When CoCr3Te6 (P-31c) is calculated with DFT-r2SCAN, the anisotropy field μ0H_A (self-consistent r2SCAN) is 14.1 T, the hardness parameter κ from self-consistent r2SCAN calculations is 4.00, the self-consistent r2SCAN energy-product limit is 39 kJ/m³ and the μ_0M (r2SCAN) is 0.44 T.
We ran DFT-r2SCAN on B2 Fe5 Si1 (I4/mcm) and found that its anisotropy field μ0H_A (self-consistent r2SCAN) is -0.7 T, its hardness parameter κ from self-consistent r2SCAN calculations is 0.00, its self-consistent r2SCAN energy-product limit is 0 kJ/m³ and its μ_0M (r2SCAN) is 1.67 T.